First-principles data

[HSE] Al0.208Ga1.792O3 in R-3c, chemically disordered alloy: calculated Eg^SOC = 4.87 eV, calculated direct band gap = 5.13 eV, calculated Eg bowing factor = 1.41 eV
[HSE] Zn0.067Ge0.933Te in R3m, chemically disordered alloy: calculated Eg^SOC = 0.81 eV, calculated direct band gap = 1.04 eV
[HSE] Y0.75La0.25ScO3 in Pnma, chemically disordered alloy: calculated Eg^SOC = 6.08 eV, calculated Eg bowing factor = 0.61 eV
[HSE] Cd0.509Zn0.491S in F-43m, chemically disordered alloy: calculated Eg^SOC = 2.55 eV, calculated Eg bowing factor = 0.63 eV